Computed values

Calculations on 6H-Ba₃SrTa₂O₉ with r2SCAN yield a static εr of 19.6.